Simulation summary

| Formula | Symmetry | Case | Method | Remark | Result |
|---|---|---|---|---|---|
| Ru | P6$_3$/mmc | atomic iodine adsorbed on the (0001) surface, I in a mid-terrace hcp site, bound to 3 terrace Ru atoms, one I per 8.1 Å of step, close-packed A step (square microfacet), unreconstructed vicinal (01$\bar{1}$9) surface, alternating A and B steps, mean terrace width 10.5 Å | PBEsol | - | Δz above the unrelaxed top layer of the terrace 2.12 Å; shortest I-Ru interatomic distance 2.67 Å |
| the reaction MoO2Br2* → MoO2Br* + Br* on Mo(321) precovered with 10.8 O per nm² | - | 1.11 nm² cell | r2SCAN+rVV10//rev-vdW-DF2 | the same calculation in rev-vdW-DF2 missed its lab check on clean surfaces' barriers; the layer rearranges into a higher form than its reference, and a lower one may exist | activation barrier relative to the adsorbed reactant 0.63 eV; energy of the activated complex relative to the reactant in the gas phase -3.34 eV |
| aq. reaction producing PH3 + AlCl2(OH)(H2O) from H2O + AlCl2(PH2)(H2O) | - | in pure water, 1 M undissociated molecules, continuum solvation only | PBE0-D3(BJ)/SMD//B3LYP-D4 | checked against only a few measurements | ΔG at 25 °C -75.7 kJ/mol |
| Al$_7$BN$_8$ | Cm | palladium-on-aluminum substitution (PdAl), alloy with ordered site occupancy, 4b crystallographic site with 4 adjacent nitrogen atoms, 1.90 Å away on average | r2SCAN with HSE06 band edges | less sure for a partly filled d or f shell; an unsure finite-size correction; the host's gap may be too narrow | transition level ε(2-/3-) measured from the VBM 3.74 eV; transition level ε(2-/3-) measured down from the CBM 1.34 eV |